DFT results

Formula & Space group & Case & Theory & Remark & Result \\
\hline
tungsten triselenide (WSe₃) & Pm3̄m, no. 221 & +0.8% biaxial strain parallel to (001) & vdW-DF-cx & doubtful: the k-mesh, or the interpolation on it, may be too coarse; without LO-TO splitting & highest phonon wavenumber at q = 0 (without LO–TO splitting) 245 cm⁻¹ \\
K2BaSnI6 & R3 & -1.6% uniaxial strain along [11-20] & hybrid DFT (HSE06) & - & a-axis lattice constant 8.728 Å; c-axis lattice parameter 22.76 Å; calculated density 3.676 g/cm^3; nearest-neighbor distance averaged over all atoms 3.286 Å; shortest Ba nearest-neighbour distance 3.420 Å; longest Ba bond length in the first coordination shell 3.476 Å \\